DFT results

Compound; Case; Theory; Remark; d_min(Co–X), X = any neighbouring atom [angstrom]
an extra Co atom in amorphous MgAl2O4; charge +1, mean over cells' lowest sites; r²SCAN; "this method missed its lab check; a learned potential made the glass"; 2.02
cobalt interstitial in amorphous Al2SiO5; q = -1, average of the lowest-energy sites of the cells; r²SCAN; "this method missed its lab check; a learned potential made the glass"; 2.09
an extra Co atom in amorphous SiO2 of ordinary density, built by bond switching; charge 0, mean over cells' lowest sites; r²SCAN; "this method missed its lab check; the glass is a bond-switching model"; 1.75